Computed values

| Crystal | Theory | Remark | Rate per path of hopping on the terrace (25 °C) [s⁻¹] | Rate per path of hopping on the terrace (100 °C) [s⁻¹] | Rate per path of hopping on the terrace (250 °C) [s⁻¹] | Rate per path of hopping on the terrace (400 °C) [s⁻¹] |
|---|---|---|---|---|---|---|
| single Ru adatom at a square-microfaceted A step of Ru(0001) whose edge has Si in every third site | transition-state theory on RPBE with PBEsol's prefactor | the same calculation in r2SCAN+rVV10 missed its lab check on barriers; functionals disagree on its spin; the added element's arrangement is assumed | 19 | 3400 | 1.3e+06 | 3.4e+07 |